According to r²SCAN+rVV10, (TiO2)0.8(ZrO2)0.2 glass (remark: a learned potential made the glass) has a clamped-ion relative permittivity of 5.42 and a static dielectric constant of 30.7.